Computed values

Q: What does transition-state theory on RPBE//r²SCAN+rVV10 give for the etch step *TaOF2 + *F → TaOF3(g) (the Ta is an adatom, and takes F from the terrace) on Ta(110) with 7.3×10¹⁴ F/cm² on its terrace (periodic surface cell, 1.23 nm² in area) (remark: not checked against measurements; the products lie above the transition state; the saddle may be that of another motion)?
A: The log10 of the rate coefficient for barrier crossing in s⁻¹ at 25 °C is 4.7, the log10 of the rate coefficient for barrier crossing in s⁻¹ at 250 °C is 8.2 and the log10 of the rate coefficient for barrier crossing in s⁻¹ at 600 °C is 10.1.